Relaxed structures from a DFT study of these cases:
- (1,3-cyclohexadiene)(methylcyclopentadienyl)iridium adsorbed on a full inhibitor layer of (dimethylamino)trimethylsilane (bound by SiMe3(NMe2) + H* → SiC3H9* + C2H7N; 0.7 per nm²) on methylated amorphous SiO2 (a model of SiOCH), with 2.8 Si-CH3 and 1.4 OH per nm²
- the reaction O-H* + Ir(MeCp)(chd) → O-Ir(chd)* + MeCpH (Ir(MeCp)(chd) = (1,3-cyclohexadiene)(methylcyclopentadienyl)iridium) at a full inhibitor layer of (dimethylamino)trimethylsilane (bound by SiMe3(NMe2) + H* → SiC3H9* + C2H7N; 0.7 per nm²) on methylated amorphous SiO2 (a model of SiOCH), with 2.8 Si-CH3 and 1.4 OH per nm²
- the reaction O-H* + Ir(MeCp)(chd) → O-Ir(MeCp)(chd·H)* (Ir(MeCp)(chd) = (1,3-cyclohexadiene)(methylcyclopentadienyl)iridium) at a full inhibitor layer of (dimethylamino)trimethylsilane (bound by SiMe3(NMe2) + H* → SiC3H9* + C2H7N; 0.7 per nm²) on methylated amorphous SiO2 (a model of SiOCH), with 2.8 Si-CH3 and 1.4 OH per nm²
- the reaction O-[C3H9Si]* + Ir(MeCp)(chd) → O-Ir(chd)* + [C3H9Si]MeCp (Ir(MeCp)(chd) = (1,3-cyclohexadiene)(methylcyclopentadienyl)iridium) at a full inhibitor layer of (dimethylamino)trimethylsilane (bound by SiMe3(NMe2) + H* → SiC3H9* + C2H7N; 0.7 per nm²) on methylated amorphous SiO2 (a model of SiOCH), with 2.8 Si-CH3 and 1.4 OH per nm²

They can include metastable forms and reference structures, such as a clean host or a free molecule. Learned potentials proposed many of the starting structures, and made any amorphous part.

A slab (C19H43IrO56Si30), relaxed in r2SCAN+rVV10 with the first 34 atoms held:
149
Lattice="12.0481 0 0 -0.1842 12.0409 0 0 0 30" pbc="T T F"
H 6.495 8.504 6
H 1.397 2.37 6.221
H 5.891 4.253 6.189
H 11.44 11.547 6.235
O 0.269 11.591 6.618
O 0.771 2.226 6.933
O 8.161 3.645 7.092
H 10.633 4.226 7.212
Si 6.606 3.958 7.436
Si 6.571 8.685 7.449
Si 0.771 0.764 7.654
O 7.192 10.182 7.744
H 2.94 4.14 7.884
Si 9.444 3.98 8.027
O 5.941 2.668 8.148
O 7.549 7.546 8.092
O 5.076 8.57 8.086
O 2.237 0.405 8.21
O 6.488 5.182 8.481
O 9.145 0.083 8.704
O 11.695 0.874 8.784
O 9.067 5.368 8.81
O 3.884 10.753 8.875
O 9.703 2.679 8.951
Si 7.654 6.183 8.968
Si 7.948 10.878 9.001
Si 3.326 0.06 9.346
Si 10.2 1.178 9.301
Si 4.285 9.267 9.312
O 8.806 9.659 9.647
O 2.968 8.441 9.835
O 6.863 11.426 10.101
O 5.329 9.28 10.562
O 2.308 11.819 10.685
Si 3.029 4.283 9.322
O 3.053 5.881 9.448
O 4.473 1.16 9.662
Si 5.368 2.51 9.661
O 4.388 3.738 9.998
O 1.816 3.553 10.115
Si 2.859 7.013 10.548
O 7.32 6.36 10.554
O 6.55 2.634 10.768
O 10.367 1.101 10.902
O 1.396 6.757 11.203
Si 9.179 9.466 11.209
O 10.656 9.99 11.535
Si 1.33 3.286 11.639
O 11.763 3.277 11.552
O 4.119 7.042 11.585
O 9.004 7.93 11.607
O 9.067 3.197 11.723
Si 7.099 11.494 11.729
Si 10.469 2.378 11.903
Si 4.991 8.391 11.918
O 7.965 0.876 12.005
Si 7.636 2.454 11.954
Si 7.705 7.03 11.979
Si 1.966 0.262 12.122
O 8.148 10.336 12.098
O 1.956 1.894 12.219
O 0.283 11.79 12.332
O 6.42 7.923 12.499
O 1.799 4.553 12.573
Si 1.193 6.072 12.659
Si 11.391 10.591 12.837
O 5.907 11.347 12.827
O 4.053 9.247 12.924
O 8.111 6.087 13.22
O 2.669 11.547 13.242
O 11.747 5.984 13.27
O 10.703 1.869 13.41
O 7.139 2.843 13.441
H 4.375 5.282 13.387
O 0.188 9.34 13.427
O 1.936 7.156 13.633
H 10.069 8.259 13.792
O 10.38 11.281 13.914
H 8.516 9.045 14.01
Si 3.319 10.252 13.969
H 6 5.135 14.05
C 4.946 4.939 14.252
H 4.81 3.863 14.354
Si 1.102 8.373 14.358
Si 10.242 0.746 14.477
C 9.22 8.361 14.468
Si 5.862 11.438 14.494
O 8.666 0.972 14.731
Si 8.573 6.646 14.737
Si 7.371 1.976 14.819
H 4.528 7.8 14.825
O 6.097 0.964 14.928
Si 11.527 6.067 14.917
O 2.255 9.402 14.878
O 4.417 10.853 14.969
O 9.959 5.847 15.189
H 8.097 10.613 15.261
O 0.098 7.565 15.361
H 9.595 8.813 15.387
H 6.829 9.374 15.4
H 2 0.438 15.464
H 0.062 3.765 15.486
C 4.503 5.651 15.474
C 7.049 10.441 15.474
H 1.496 4.808 15.588
C 4.365 7.087 15.613
O 11.033 0.995 15.845
C 0.424 4.75 15.792
O 7.467 6.385 15.819
H 8.479 3.658 16.146
H 1.877 1.986 16.295
C 7.559 3.079 16.26
H 11.773 10.162 16.268
C 1.769 0.905 16.424
H 6.749 3.799 16.372
H 6.861 10.735 16.512
C 4.154 5.058 16.705
H 4.171 3.999 16.915
H 0.284 4.843 16.872
C 3.902 7.364 16.931
Si 0.05 0.482 16.994
H 8.515 8.325 16.975
H 2.529 0.573 17.136
Ir 5.867 6.528 17.11
H 7.642 2.49 17.177
C 11.686 10.688 17.221
H 3.652 8.338 17.324
H 8.822 5.435 17.425
C 3.827 6.106 17.634
H 10.694 10.463 17.622
H 0.379 10.262 17.901
C 8.317 8.259 18.042
H 10.192 7.223 18.328
C 6.839 8.046 18.29
H 11.746 2.484 18.394
C 8.601 5.756 18.441
H 6.243 8.95 18.388
H 8.599 9.229 18.468
C 11.677 1.405 18.555
H 3.487 5.966 18.649
C 7.11 5.709 18.71
C 9.161 7.159 18.686
H 10.658 1.182 18.88
H 6.728 4.782 19.128
H 9.093 5.046 19.115
C 6.425 6.913 19.073
H 0.306 1.143 19.371
H 5.593 6.941 19.768
H 9.182 7.336 19.767

A slab (C7H28O56Si30), relaxed in r2SCAN+rVV10 with the first 34 atoms held:
121
Lattice="12.0481 0 0 -0.1842 12.0409 0 0 0 27.5" pbc="T T F"
H 6.495 8.504 6
H 1.397 2.37 6.221
H 5.891 4.253 6.189
H 11.44 11.547 6.235
O 0.269 11.591 6.618
O 0.771 2.226 6.933
O 8.161 3.645 7.092
H 10.633 4.226 7.212
Si 6.606 3.958 7.436
Si 6.571 8.685 7.449
Si 0.771 0.764 7.654
O 7.192 10.182 7.743
H 2.94 4.14 7.884
Si 9.444 3.98 8.027
O 5.941 2.668 8.148
O 7.549 7.546 8.092
O 5.076 8.57 8.086
O 2.237 0.405 8.21
O 6.488 5.182 8.481
O 9.145 0.083 8.704
O 11.695 0.874 8.784
O 9.067 5.368 8.81
O 3.884 10.753 8.875
O 9.703 2.679 8.951
Si 7.654 6.183 8.968
Si 7.948 10.878 9
Si 3.326 0.06 9.347
Si 10.2 1.178 9.301
Si 4.285 9.267 9.312
O 8.806 9.659 9.647
O 2.968 8.441 9.835
O 6.863 11.426 10.101
O 5.329 9.28 10.562
O 2.308 11.819 10.685
Si 3.016 4.3 9.331
O 3.015 5.895 9.468
O 4.473 1.164 9.664
Si 5.368 2.514 9.671
O 4.384 3.744 9.991
O 1.802 3.607 10.156
O 7.303 6.467 10.514
Si 2.85 7.024 10.581
O 6.539 2.63 10.811
O 10.325 1.085 10.904
Si 9.203 9.482 11.212
O 1.409 6.789 11.293
O 11.729 3.255 11.548
O 10.682 10.03 11.469
O 4.135 7.033 11.584
Si 1.299 3.318 11.67
O 9.02 7.968 11.72
Si 7.093 11.466 11.715
Si 10.472 2.324 11.938
O 9.046 3.15 11.882
Si 7.674 7.093 11.949
Si 4.97 8.401 11.917
Si 7.58 2.412 12.039
Si 2.006 0.298 12.13
O 7.932 0.847 12.06
O 8.177 10.351 12.097
O 1.974 1.932 12.213
O 0.314 11.842 12.332
O 6.41 7.967 12.517
O 1.678 4.574 12.655
O 5.865 11.267 12.746
Si 1.153 6.123 12.757
Si 11.435 10.609 12.774
O 3.978 9.25 12.866
O 7.996 5.958 13.026
O 0.29 9.362 13.263
O 2.737 11.62 13.259
O 10.776 1.807 13.426
O 11.691 6.136 13.358
O 7.074 2.757 13.542
H 9.216 3.892 13.741
O 1.926 7.171 13.748
O 10.401 11.23 13.872
Si 3.357 10.283 13.952
Si 1.133 8.487 14.336
Si 5.964 11.248 14.413
Si 10.326 0.684 14.508
O 9.181 4.29 14.621
Si 8.495 5.775 14.567
H 7.07 9.116 14.68
H 8.275 10.393 14.749
O 8.773 0.996 14.815
O 6.222 0.728 14.937
Si 7.384 1.856 14.907
Si 11.284 6.512 14.93
O 9.692 6.829 14.944
O 2.265 9.502 14.875
O 4.527 10.719 14.95
C 7.267 10.123 15.051
H 2.296 1.241 15.246
H 1.333 2.719 15.227
H 6.24 5.414 15.438
O 0.045 7.884 15.37
C 7.089 6.041 15.716
H 6.769 7.083 15.655
O 11.168 0.819 15.849
H 11.37 4.223 15.805
C 1.746 1.944 15.876
H 0.848 5.088 16.082
C 11.807 5.18 16.083
H 7.216 10.104 16.142
H 2.472 2.419 16.541
C 7.263 2.759 16.499
H 6.333 3.323 16.569
H 8.102 3.424 16.678
H 1.184 10.842 16.668
Si 0.41 1.08 16.848
H 7.353 5.835 16.754
H 11.501 5.424 17.103
H 7.245 1.999 17.284
C 0.818 11.477 17.477
H 11.374 3.037 17.923
H 0.019 10.94 17.992
H 1.642 11.608 18.183
C 11.839 2.113 18.268
H 11.096 1.559 18.846
H 0.607 2.381 18.943

A slab (C19H43IrO56Si30), relaxed in r2SCAN+rVV10 with the first 34 atoms held:
149
Lattice="12.0481 0 0 -0.1842 12.0409 0 0 0 30" pbc="T T F"
H 6.495 8.504 6
H 1.397 2.37 6.221
H 5.891 4.253 6.189
H 11.44 11.547 6.235
O 0.269 11.591 6.618
O 0.771 2.226 6.933
O 8.161 3.645 7.092
H 10.633 4.226 7.212
Si 6.606 3.958 7.436
Si 6.571 8.685 7.449
Si 0.771 0.764 7.654
O 7.192 10.182 7.744
H 2.94 4.14 7.884
Si 9.444 3.98 8.027
O 5.941 2.668 8.148
O 7.549 7.546 8.092
O 5.076 8.57 8.086
O 2.237 0.405 8.21
O 6.488 5.182 8.481
O 9.145 0.083 8.704
O 11.695 0.874 8.784
O 9.067 5.368 8.81
O 3.884 10.753 8.875
O 9.703 2.679 8.951
Si 7.654 6.183 8.968
Si 7.948 10.878 9.001
Si 3.326 0.06 9.346
Si 10.2 1.178 9.301
Si 4.285 9.267 9.312
O 8.806 9.659 9.647
O 2.968 8.441 9.835
O 6.863 11.426 10.101
O 5.329 9.28 10.562
O 2.308 11.819 10.685
Si 3.021 4.296 9.326
O 3.056 5.894 9.438
O 4.48 1.156 9.662
Si 5.371 2.509 9.668
O 4.377 3.729 9.998
O 1.788 3.628 10.141
O 7.295 6.467 10.51
Si 2.858 7.013 10.553
O 6.555 2.631 10.789
O 10.315 1.084 10.91
O 1.399 6.767 11.219
Si 9.17 9.495 11.23
O 11.727 3.224 11.55
O 4.127 7.025 11.578
O 10.619 10.082 11.558
Si 1.293 3.307 11.653
O 9.01 7.971 11.722
Si 7.063 11.478 11.714
O 9.052 3.136 11.919
Si 7.67 7.086 11.942
Si 4.968 8.389 11.909
Si 10.476 2.295 11.981
Si 7.578 2.411 12.033
Si 1.983 0.295 12.121
O 7.927 0.844 12.057
O 8.104 10.327 12.108
O 1.995 1.929 12.174
O 0.28 11.878 12.323
O 6.401 7.947 12.516
O 1.662 4.573 12.632
Si 1.124 6.116 12.681
O 5.813 11.325 12.73
Si 11.393 10.679 12.845
O 3.997 9.24 12.872
O 7.985 5.94 13.009
O 11.645 6.159 13.238
O 2.684 11.571 13.247
O 0.271 9.427 13.309
O 10.79 1.828 13.484
O 7.007 2.766 13.509
O 1.892 7.168 13.668
H 9.204 3.872 13.78
Si 3.34 10.259 13.944
O 10.44 11.308 14.005
Si 1.118 8.47 14.3
Si 5.919 11.281 14.392
H 7.059 9.158 14.468
Si 8.459 5.772 14.555
Si 10.346 0.784 14.677
O 9.097 4.272 14.655
O 8.732 1.064 14.788
H 1.229 1.842 14.818
Si 11.264 6.464 14.826
H 8.227 10.428 14.817
H 2.964 1.446 14.862
Si 7.341 1.899 14.887
O 9.68 6.808 14.907
O 2.288 9.428 14.87
O 4.485 10.753 14.946
O 6.197 0.744 14.957
C 7.2 10.107 14.987
H 2.422 3.084 15.195
C 2.171 2.028 15.334
O 0.031 7.821 15.313
H 6.165 5.582 15.391
H 11.478 4.113 15.531
H 0.47 11.006 15.619
C 7.061 6.123 15.696
H 6.837 7.191 15.659
H 0.868 5.072 15.921
C 11.824 5.083 15.889
O 11.084 1.015 16.052
H 7.037 9.941 16.054
H 6.267 3.493 16.4
C 7.141 2.843 16.452
H 8.014 3.439 16.703
H 7.292 5.863 16.73
C 0.548 10.965 16.693
H 8.186 11.935 16.683
H 11.47 5.209 16.914
Si 2.032 1.633 17.145
H 11.485 9.096 17.097
H 4.477 1.295 17.349
H 6.952 2.122 17.25
H 11.907 2.734 17.441
H 8.86 9.636 17.376
C -0.055 9.97 17.469
H 2.478 11.351 17.502
C 1.475 11.83 17.506
C 8.597 11.733 17.658
H 4.038 2.933 17.833
C 3.737 1.884 17.899
H 1.188 3.804 17.929
Ir 10.773 11.719 17.928
C 0.808 2.781 17.975
C 8.954 10.443 18.098
H 9.222 1.787 18.196
C 9.247 0.755 18.52
C 0.059 10.393 18.845
C 0.754 11.657 18.836
H 3.789 1.592 18.951
H 0.624 2.546 19.022
C 8.854 10.029 19.548
C 9.922 0.33 19.697
H 9.504 9.167 19.719
H 7.833 9.678 19.739
H 11.839 9.809 19.715
C 1.427 0.185 20.132
H 1.631 1.253 20.09
H 10.43 1.103 20.266
H 2.18 11.733 20.419
C 9.226 11.187 20.487
H 0.705 0.009 20.932
H 8.359 11.505 21.078
H 9.985 10.872 21.207

A slab (C10H27IrO56Si29), relaxed in r2SCAN+rVV10 with the first 34 atoms held:
123
Lattice="12.0481 0 0 -0.1842 12.0409 0 0 0 30" pbc="T T F"
H 6.495 8.504 6
H 1.397 2.37 6.221
H 5.891 4.253 6.189
H 11.44 11.547 6.235
O 0.269 11.591 6.618
O 0.771 2.226 6.933
O 8.161 3.645 7.092
H 10.633 4.226 7.212
Si 6.606 3.958 7.436
Si 6.571 8.685 7.449
Si 0.771 0.764 7.654
O 7.192 10.182 7.744
H 2.94 4.14 7.884
Si 9.444 3.98 8.027
O 5.941 2.668 8.148
O 7.549 7.546 8.092
O 5.076 8.57 8.086
O 2.237 0.405 8.21
O 6.488 5.182 8.481
O 9.145 0.083 8.704
O 11.695 0.874 8.784
O 9.067 5.368 8.81
O 3.884 10.753 8.875
O 9.703 2.679 8.951
Si 7.654 6.183 8.968
Si 7.948 10.878 9.001
Si 3.326 0.06 9.346
Si 10.2 1.178 9.301
Si 4.285 9.267 9.312
O 8.806 9.659 9.647
O 2.968 8.441 9.835
O 6.863 11.426 10.101
O 5.329 9.28 10.562
O 2.308 11.819 10.685
Si 3.016 4.297 9.33
O 3.013 5.892 9.468
O 4.474 1.164 9.662
Si 5.368 2.515 9.67
O 4.385 3.746 9.99
O 1.802 3.596 10.148
O 7.304 6.462 10.517
Si 2.848 7.023 10.578
O 6.536 2.63 10.812
O 10.324 1.087 10.903
Si 9.198 9.482 11.215
O 1.404 6.791 11.285
O 11.726 3.261 11.536
O 10.675 10.028 11.484
O 4.131 7.033 11.584
Si 1.297 3.313 11.663
O 9.016 7.968 11.72
Si 7.091 11.469 11.714
Si 10.47 2.33 11.929
O 9.043 3.155 11.877
Si 4.966 8.402 11.918
Si 7.58 2.411 12.038
Si 7.671 7.091 11.951
Si 2.002 0.294 12.131
O 7.937 0.847 12.054
O 8.168 10.348 12.1
O 1.965 1.927 12.211
O 0.313 11.829 12.325
O 6.405 7.963 12.517
O 1.688 4.572 12.639
Si 1.158 6.117 12.747
O 5.86 11.281 12.745
Si 11.435 10.604 12.787
O 3.978 9.251 12.871
O 7.999 5.966 13.038
O 0.278 9.349 13.279
O 2.731 11.615 13.26
O 10.773 1.813 13.413
O 11.696 6.121 13.35
O 7.073 2.749 13.543
H 9.219 3.889 13.739
O 1.931 7.165 13.737
O 10.414 11.234 13.893
Si 3.348 10.281 13.958
Si 1.137 8.475 14.338
Si 5.956 11.25 14.409
Si 10.342 0.699 14.508
O 9.173 4.28 14.622
Si 8.503 5.771 14.575
H 7.095 9.124 14.599
O 8.777 0.986 14.806
H 8.268 10.418 14.825
Si 7.394 1.851 14.906
Si 11.302 6.468 14.929
O 2.264 9.492 14.883
O 6.23 0.723 14.951
O 9.713 6.807 14.961
C 7.249 10.109 15.042
O 4.522 10.72 14.951
H 6.233 5.471 15.444
O 0.063 7.844 15.375
C 7.108 6.053 15.736
H 6.831 7.109 15.713
O 11.222 0.928 15.831
H 11.442 4.152 15.76
H 0.881 5.065 16.074
C 11.838 5.121 16.061
H 7.123 10.018 16.124
C 7.293 2.752 16.503
H 6.396 3.367 16.567
H 8.168 3.368 16.693
H 7.37 5.8 16.764
H 9.296 9.283 16.975
H 11.509 5.328 17.082
H 7.223 1.99 17.284
H 11.485 8.795 17.434
Ir 11.036 0.117 17.546
H 8.286 11.373 17.829
C 9.536 9.557 18.004
C 9.253 11.03 18.191
C 11.017 9.275 18.292
H 0.768 10.54 18.524
H 8.869 8.972 18.65
C 11.731 10.576 18.586
H 11.144 8.599 19.146
C 9.801 11.758 19.312
C 11.179 11.504 19.53
H 9.464 0.511 19.833
H 11.948 0.07 20.209
